Calculated properties

HSE06 predicts that Cd2 O1 Te1 in I-42d, tetragonal has a magnetic moment per atom of 0.00 Bohr magnetons per atom.
r2SCAN predicts that Li2LuYFe2H12 in P3m1 has a magnetic moment per atom of 0.00 Bohr magnetons per atom.
HSE06+D3 gives Ag1 Al2 Li1 Se4 in I-4, tetragonal a magnetic moment per atom of 0.00 Bohr magnetons per atom.
rev-vdW-DF2 predicts that Li1 Mg2 P1 Sb1 in Immm, orthorhombic has a magnetic moment per atom of 0.00 Bohr magnetons per atom.
r2SCAN+rVV10 gives S1 Te7 in P3221, trigonal a magnetic moment per atom of 0.00 Bohr magnetons per atom.
PBEsol predicts that Al1 Hf2 O8 Ta1 in I-42m, tetragonal has a magnetic moment per atom of 0.00 Bohr magnetons per atom.
r2SCAN gives beryllium diboride in Cmcm, orthorhombic a magnetic moment per atom of 0.00 Bohr magnetons per atom.
r2SCAN+rVV10 predicts that Cl1 F2 In2 in I4/mmm, tetragonal has a magnetic moment per atom of 0.00 Bohr magnetons per atom.
r2SCAN predicts that niobium ditelluride in C2/m, monoclinic has a magnetic moment per atom of 0.00 Bohr magnetons per atom.
r2SCAN predicts that Mn3 Sb1 Te2 in Cm, monoclinic (remark: the magnetic order is undecided) has a magnetic moment per atom of 0.00 Bohr magnetons per atom.
rev-vdW-DF2 predicts that SnTe4 in R-3m has a magnetic moment per atom of 0.00 Bohr magnetons per atom.
r2SCAN+rVV10 predicts that nitrosonium hexafluorophosphate in P212121, orthorhombic has a magnetic moment per atom of 0.00 Bohr magnetons per atom.